DFT results

hexagonal WC (P-6m2)
functional: r²SCAN, intrinsic part, bands filled at 300 K
spin Hall conductivity in r2SCAN: -42 ħ/e S/cm
spin Hall conductivity in r2SCAN with the spin along its own flow: 201 ħ/e S/cm